Computed values

We ran r2SCAN on Co$_3$Ge$_2$ (Pnma) and found that its largest atomic moment is 1.34 μB, its magnetisation is 0.00 T, its size of the spin polarisation at Fermi level is 0.00 % and its lead of parallel spins over the best other order is -46 meV per magnetic atom. We ran r2SCAN+rVV10 on Zn$_7$CoTe$_8$ (F$\bar{4}$3m) and found that its largest atomic moment is 2.32 μB, its magnetisation is 0.00 T and its lead of parallel spins over the best other order is -38 meV per magnetic atom.